Calculated properties

compound; space group; system; functional; remark; result
(311) twin boundary in rutile SnO2; -; -; r2SCAN; "not checked against measurements; the cut leaves faces that lie above the crystal's plain ones"; work of separation 2.63 J/m²
α-Si3N4; P31c; Ta on Si's site, on the 6c site with 4 N neighbours at a mean 1.74 Å; G0W0@r2SCAN + r2SCAN relaxation energies; "spin-orbit coupling matters here, and is left out; less sure for a partly filled d or f shell; the host's gap may be too narrow; not converged with the cell's size; not checked against measurements"; transition level above valence band (+1/0) 3.79 eV
monoclinic hafnium dioxide; P2₁/c; S(O) center, ground-state configuration in each charge state; DD-r2SCAN; not checked against measurements; "transition level above valence band (0/-1) 6.14 eV; pressure coefficient of the transition level's height above the valence band (0/-1) 28 meV/GPa; pressure coefficient of the transition level's depth below the conduction band (0/-1) -20 meV/GPa"
reaction AlH(CH₃)(a) → Al(CH₃)(a) + H(a) on Al-terminated γ-TiAl(110); -; -; harmonic transition-state theory on rev-vdW-DF2; "this method missed its lab check on barriers; no saddle, as the path falls straight to the products"; "log10 of the forward rate constant in s⁻¹ (200 °C) 12.7; log10 of the forward rate constant in s⁻¹ (300 °C) 12.8; log10 of the forward rate constant in s⁻¹ (400 °C) 12.8; log10 of the backward rate constant in s⁻¹ (300 °C, per site at unit coverages) 7.5"
one Zn atom on free-standing graphene with a divacancy whose 4 rim atoms are replaced by O; -; -; rev-vdW-DF2 on r2SCAN+rVV10 geometries; not checked against measurements; barrier to pass through the sheet from where it lands 3.21 eV
dimerized Si(100)-(2×1) surface saturated with one H atom per dimer atom; -; GeH4 adsorbed, simulation cell cross-section 1.18 nm²; optB88-vdW//r2SCAN+rVV10; not checked against measurements; molecular adsorption energy (negative if bound) -0.27 eV
[12̄10]-tilt symmetric grain boundary on (303̄1) in hcp-Os; -; -; r2SCAN; -; shortest Os-Os distance 2.40 Å
bare tetragonal SrTiO3(001), SrO-ended; -; -; r2SCAN ΔSCF on r2SCAN+rVV10 geometries; "its lab check passed, but had no case like this; the real surface's full reconstruction is left out; its calibration, in a metal, may not carry over"; "core-level Sr 3d5/2 binding energy (interior line, about 4 Å deep, from the vacuum level, calibrated to one measured line) 135.56 eV; core-level Ti 2p3/2 binding energy (interior line, about 4 Å deep, from the vacuum level, calibrated to one measured line) 459.58 eV"
surface reaction Si₃H₈(ad) → SiH₃SiHSiH₃(ad) + H(ad) on the Si termination of tetragonal MoSi₂(112) in the presence of preadsorbed Si (16.9 atoms per nm²); -; cell cross-section 1.24 nm^2; rev-vdW-DF2; "this method missed its lab check on clean surfaces' barriers; the layer has a lower arrangement that the search missed; the surface itself rearranges; counts from the reactant's rearranged layer"; energy of the transition state relative to the gas-phase reactant -0.27 eV
*CCO → *C2 + *O over Ru(101̄1); -; -; harmonic transition-state theory on r2SCAN+rVV10//rev-vdW-DF2; the same calculation in rev-vdW-DF2 missed its lab check on barriers; "log10 of the forward rate constant in s⁻¹ (200 °C) -2.9; log10 of the forward rate constant in s⁻¹ (300 °C) -0.3; log10 of the forward rate constant in s⁻¹ (400 °C) 1.5; log10 of the backward rate constant in s⁻¹ (300 °C, per site at unit coverages) -2.9"
Si0.5Ge0.5(100)-(2×1), with one H on each dimer atom, then modified (added HCl: 2.4 per nm²); -; recoil ejection of SiCl3 from the surface, kick along the outward normal to the group SiCl3 as a whole, which has 1 Si-Ge bond to the surface and whose Si lies 1.08 Å below the highest atom, 1.22 nm² cell at 0 K; r2SCAN; not checked against measurements; frozen-atom removal energy (to take neutral SiCl3 far away with every atom frozen) 2.75 eV
AlN(0001) with 0.75 ML NH₂ + 0.25 ML NH₃ on the surface Al atoms; -; reaction Ru(C6H6)(chd) → Ru(C6H6)* + chd (Ru(C6H6)(chd) = (benzene)(1,3-cyclohexadiene)ruthenium), simulation cell cross-section 1.00 nm²; r2SCAN+rVV10; the polar slab has an unscreened field; length of the new Ru-N bond in the product 2.21 Å
a-InGaZnO₄ at a low density of 5.24 g/cm³; -; "O atom (bonded to 2 In, 1 Ga and 1 Zn; 2.83 Å from the defect) at an O vacancy (charge 0; the missing O was bonded to 1 In, 2 Ga and 1 Zn; nearest metals Zn at 1.7 Å, Ga at 1.8 Å, Ga at 1.9 Å, In at 2.5 Å and Zn at 3.7 Å)"; r2SCAN; "such values missed their lab check; a learned potential made the glass"; "quadrupole coupling C_Q of ¹⁷O 3.81 MHz; field-gradient asymmetry η 0.36"
a-SiO₂ with OH coverage of 4.1 nm⁻²; -; "N atom (in C6H16HfN2; bonded to 2 C and Hf; one of 2 alike) of the adsorbed product of the step O-H* + O-Hf(NEtMe)3* → (O)2Hf(NEtMe)2* + HNEtMe (earlier: Hf(NEtMe)4 binds at O-H and loses NEtMe as HNEtMe), coverage = 0.69/nm2"; r2SCAN ΔSCF on r2SCAN+rVV10 geometries; "not checked against measurements; one small patch, and a learned potential made the glass; the surface is metastable, as it has a lower form; the product may have lower forms"; "core-level N 1s binding-energy shift (relative to N bonded to 2 C and Hf in gaseous Hf(NEtMe)4) 0.48 eV; initial-state part of the N 1s shift (relative to N bonded to 2 C and Hf in gaseous Hf(NEtMe)4) 0.91 eV; final-state (screening) part of the N 1s shift (relative to N bonded to 2 C and Hf in gaseous Hf(NEtMe)4) -0.43 eV"
orthorhombic Hf₀.₅Zr₀.₅O₂ MIM capacitor with (111)-oriented TiN electrodes, 5.6 added O atoms per nm² and one Ti replaced by Al; -; interface 1, electrode-side interfacial plane, coordination 3 N + 3 O, 6.3×10^13 cm^-2; r2SCAN; "one site in one model; the oxide holds a little charge at the Fermi level; only its sign was checked against measurements"; shift of the electron barrier (positive if the effective work function rises) -0.04 eV
amorphous In-Ga-Zn oxide (In:Ga:Zn = 5:1:6); -; "O atom (bonded to 4 Zn; 3.14 Å from the defect) at interstitial H (charge +1; as a hydroxyl; nearest metals Zn at 2.4 Å, Zn at 2.4 Å, In at 2.5 Å, Zn at 2.8 Å and In at 2.9 Å)"; HSE06 on r2SCAN geometries; "such values missed their lab check; a learned potential made the glass; the sign means little, as η is near 1"; quadrupole coupling C_Q of ¹⁷O 2.36 MHz
amorphous indium gallium zinc oxide (In:Ga:Zn = 1:1:4 in atomic ratio) with interstitial fluorine; -; fluoride when the charge is -1, with F bonds of 2.06 Å to Zn, 2.16 Å to In and 2.48 Å to a second Zn, Fermi level at the CB minimum, μ_F taken from ½F₂; r2SCAN; "a learned potential made the glass; not checked against measurements; one site in one model"; formation energy (charge -1) -3.38 eV
electron-induced ionization and fragmentation of an isolated Ru(O₂CH) molecule into atomic ruthenium and a rearranged O₂CH⁺ ion (2 outgoing electrons); -; -; r2SCAN-D4//ωB97X-D3(BJ); "not checked against measurements; an atom's spin-orbit lowering may be too small"; thermochemical threshold energy at 0 K 11.29 eV
non-crystalline In-Ga oxide of metal composition In:Ga = 1:5; -; "Ga atom (bonded to 4 O; 3.99 Å from the defect) at an O vacancy holding one H (charge +1; as H on metal; the missing O was bonded to 1 In and 2 Ga; nearest metals Ga at 1.8 Å, In at 2.2 Å, Ga at 2.3 Å, Ga at 3.4 Å and Ga at 3.7 Å)"; r2SCAN; "such values missed their lab check; a learned potential made the glass"; "quadrupole coupling C_Q of ⁷¹Ga 22.4 MHz; field-gradient asymmetry η 0.72"
amorphous In-Ga-Zn oxide (In:Ga:Zn = 4:2:3); -; O atom (bonded to 2 In, 1 Ga and 1 Zn at 1.89 to 2.32 Å), defect-free, quenched sample 2; LAK on r2SCAN geometries; "such values missed their lab check; a learned potential made the glass"; quadrupole coupling C_Q of ¹⁷O -3.25 MHz
second transition state in the aqueous cleavage of the Ga-O bond of Ga(OH)2(H2O)-OIn(OH)2(H2O) (a cluster model of an oxide of In, Ga, Zn or Sn, such as IGZO or ITO) by HCl; -; "3 further explicit waters, etchant at 1 mol/L, its parts already together, a path on which the metal first binds the new group; at this point: Ga-O breaks"; B3LYP-D4/C-PCM; -; "Ga-O distance (bond to the leaving group) 2.909 Å; magnitude of the imaginary frequency 73 cm-1"
dissociation step *SiCl₃CH₃ → *CH₃ + *SiCl₃ on the (111) facet of Ni; -; -; rev-vdW-DF2; "this method missed its lab check; the path may rise further; only an estimate, as no saddle converged; further bonds break past the saddle"; "activation barrier from the adsorbed reactant 0.31 eV; energy of the transition state relative to the gas-phase reactant -0.17 eV"
Al(CH₃O)Cl₂ adsorbate on Al₃Ta(110), Al-terminated; -; -; detailed balance with unit sticking on optB88-vdW//rev-vdW-DF2; the same calculation in rev-vdW-DF2 missed its lab check on binding energies; "log10 of the desorption rate constant in s⁻¹ (200 °C) -11.7; log10 of the desorption rate constant in s⁻¹ (300 °C) -6.6; log10 of the desorption rate constant in s⁻¹ (400 °C) -3.1"
neutral He atom interacting with a neutral Y atom in vacuum; -; ΔE = E_pair − ΣE_atom, lowest electronic state identified; scalar-relativistic LDA; not checked against measurements; "interaction energy (0.07 Å apart) 9326.3 eV; interaction energy (0.1 Å apart) 5460.2 eV; interaction energy (0.125 Å apart) 3791.1 eV; interaction energy (0.15 Å apart) 2749.4 eV; interaction energy (0.2 Å apart) 1590.2 eV; interaction energy (0.25 Å apart) 1018.7 eV"
gaseous boron trifluoride (BF3); -; B atom (bonded to 3 F), single molecule in vacuum; HSE06 ΔSCF on r2SCAN+rVV10 geometries; -; "core-level B 1s binding energy (from the vacuum level, calibrated to one measured line) 202.86 eV; core-level B 1s binding-energy shift (relative to B bonded to 3 Cl in gaseous BCl3) 2.88 eV"
formation of MoF₄ and HF from MoF₅ and a free H atom via gas-phase abstraction; -; -; ωB97M-V//ωB97X-D3(BJ); this method missed its lab check on activation energies; activation enthalpy at 298 K (from separated reactants, triplet path) 36.6 kJ/mol
second transition state in the aqueous cleavage of the Ge-O bond of Ge(OH)3-OSiH3 (a cluster model of SiGe's oxide) by H2PO4⁻; -; "3 further explicit waters, etchant at 1 mol/L, associative path; at this point: Ge-O breaks and H transfer"; B3LYP-D4/C-PCM; -; "Ge-O distance (bond to the leaving group) 2.069 Å; magnitude of the imaginary frequency 550 cm-1"
tetragonal zirconium oxide; -; Bᵢ center; DD-RSH-CAM; "a lower state may be missing; this method missed its lab check"; "transition level above valence band (+3/-1) 5.58 eV; transition level below conduction band (+3/-1) 1.09 eV"
gas-phase reaction Si2Cl6 → Si(SiCl3)Cl2 + Cl; -; -; a collision-limit estimate on ωB97M(2)//PBE0-D3(BJ); not checked against measurements; "log10 of an upper bound on the high-pressure rate constant in s⁻¹ (200 °C) -31.6; log10 of an upper bound on the high-pressure rate constant in s⁻¹ (300 °C) -22.9; log10 of an upper bound on the high-pressure rate constant in s⁻¹ (400 °C) -16.8"
wurtzite GaN with Zn on 8.33% of the cation sites and Zr on 8.33% of the cation sites; -; stress-free, one quasi-random Ga40Zn4Zr4N48 cell, uniform polarization reversal through the layered hexagonal structure; PBEsol; "the same calculation in r2SCAN+rVV10 missed its lab check; real films switch at far lower fields"; "intrinsic coercive field from the path's steepest slope (forward) 29.4 MV/cm; intrinsic coercive field from the path's steepest slope (backward) 29.0 MV/cm"
reaction Ir(Me-amd)* → Ir(CH3NC(CH2)NCH3)* + H* on Si-terminated IrSi(011) (axes b < a < c); -; Me-amd: N,N'-dimethylacetamidinate; RPBE//rev-vdW-DF2; -; activation barrier from the adsorbed reactant 1.47 eV
the gas-phase reaction GaCl2(NC4H8) → GaCl2 + NC4H8; -; NC4H8: pyrrolidino; a collision-limit estimate on CCSD(T)//PBE0-D3(BJ); not checked against measurements; "log10 of an upper bound on the high-pressure rate constant in s⁻¹ (200 °C) -15.5; log10 of an upper bound on the high-pressure rate constant in s⁻¹ (300 °C) -9.3; log10 of an upper bound on the high-pressure rate constant in s⁻¹ (400 °C) -5.0"